Simulation summary

- Al2CuSc (P4/mmm): DFT (LDA) (remark: without LO-TO splitting) highest phonon wavenumber at q = 0 (without LO–TO splitting) 373 cm^-1
- LaAg2HgSi (I4mm): DFT-PBEsol (remark: without LO-TO splitting) highest phonon wavenumber at q = 0 (without LO–TO splitting) 297 cm^-1
- NiCo2Si3 (C2/m): PET-OMat-S (machine-learned potential) (remark: without LO-TO splitting) highest phonon wavenumber at q = 0 (without LO–TO splitting) 408 cm^-1
- SrInBi (P3m1): DFT-PBEsol (remark: without LO-TO splitting) highest phonon wavenumber at q = 0 (without LO–TO splitting) 123 cm^-1
- GaAuTe2 (I-42d): PBEsol+SOC (remark: without LO-TO splitting) highest phonon wavenumber at q = 0 (without LO–TO splitting) 198 cm^-1
- CoIrMnGe (F-43m), at a pressure of 6 GPa: hybrid DFT (HSE06) (remark: without LO-TO splitting) highest phonon wavenumber at q = 0 (without LO–TO splitting) 274 cm^-1
- SnGaSe3 (P-31m): r²SCAN+D3(BJ) (remark: without LO-TO splitting) highest phonon wavenumber at q = 0 (without LO–TO splitting) 241 cm^-1
- Ga3InP3As (R3m), -1.5% biaxial strain in (0001), no Poisson relaxation: CHGNet 0.3.0+D3(BJ) (machine-learned potential) (remark: without LO-TO splitting) highest phonon wavenumber at q = 0 (without LO–TO splitting) 277 cm^-1
- Zn2CdRbCsO4 (Cm): DFT-PBEsol (remark: without LO-TO splitting) highest phonon wavenumber at q = 0 (without LO–TO splitting) 465 cm^-1
- TlSbCl6 (C2/m): DFT-PBEsol (remark: without LO-TO splitting) highest phonon wavenumber at q = 0 (without LO–TO splitting) 337 cm^-1
- AlCaNaH6 (F-43m): PET-OMAD-S+D3(BJ) (machine-learned potential) (remark: without LO-TO splitting) highest phonon wavenumber at q = 0 (without LO–TO splitting) 1686 cm^-1
- AuPd2V (P4/mmm): PET-OMAD-S (machine-learned potential) (remark: without LO-TO splitting) highest phonon wavenumber at q = 0 (without LO–TO splitting) 274 cm^-1